Simulation summary

We ran CCSD(T)//ωB97X-D3(BJ) on the gas-phase reaction NH3 + Si(CH3)(OSiH3)3 → CH4 + Si(NH2)(OSiH3)3 (second reactant: a molecular model of a methyl; surface modeled: a low-k organosilicate) (remark: not checked against measurements) and found that its ΔrH(298 K) is -63.8 kJ mol⁻¹.